Computed values

At the rev-vdW-DF2 level, solid Fe(C8H7)(C5H5) (C8H7 has SMILES CC#Cc1ccc[cH-]1) (molecular crystal, space group P-1, 4 formula units per primitive cell) shows a mean Fe-C bond length of 2.037 Å, a shortest intermolecular C-H contact of 2.60 Å, a shortest intermolecular H-H contact of 2.13 Å, a shortest intermolecular C-C contact of 3.38 Å and a shortest intermolecular Fe-C contact of 4.20 Å.